Simulation summary

[PET-OMat-S (machine-learned potential)] TiGaAl₂ (I4/mmm) (remark: without LO-TO splitting): highest Γ-point phonon frequency = 335 cm⁻¹